DFT results

rhombohedral GaBiF6 (R-3, No. 148), ε_biax = +1% in the (11-20) plane, all other strains zero
functional: PBE0+SOC
remark: without LO-TO splitting
highest optical phonon frequency at Γ: 603 cm^-1

L12 InAg3, -0.5% uniaxial strain parallel to [111]
functional: r2SCAN meta-GGA
remark: doubtful: the k-mesh, or the interpolation on it, may be too coarse; without LO-TO splitting
highest optical phonon frequency at Γ: 148 cm^-1

hexagonal BiTiTe2 (P-6m2, No. 187)
functional: r2SCAN meta-GGA
remark: without LO-TO splitting
highest optical phonon frequency at Γ: 295 cm^-1

tetragonal Li4LuLa3O4 (I4mm, No. 107), constrained to the La3LuAg4O4 lattice
functional: SevenNet-l3i5 (machine-learned potential)
remark: without LO-TO splitting
highest optical phonon frequency at Γ: 572 cm^-1

PbHg7SSe7 (P3m1)
functional: r2SCAN meta-GGA
remark: without LO-TO splitting
highest optical phonon frequency at Γ: 235 cm^-1

trigonal MnSeF (P3m1, No. 156), [11-20], [1-100] shear strain component = +0.75%
functional: r²SCAN+rVV10
remark: without LO-TO splitting
highest optical phonon frequency at Γ: 313 cm^-1

Hf2InN (P63/mmc), +1% biaxial strain in the (11-20) plane
functional: DFT (PBEsol)
remark: without LO-TO splitting
highest optical phonon frequency at Γ: 542 cm^-1

Cs2KCo3Se6 (C2/m), -1.2% biaxial strain in the (100) plane
functional: r2SCAN meta-GGA
remark: without LO-TO splitting
highest optical phonon frequency at Γ: 272 cm^-1